Computed values

MoNb3TaW3 in R3m by r2SCAN+SOC → electronic DOS in a window of about ±0.4 eV centered on the Fermi energy 0.727 states/eV per atom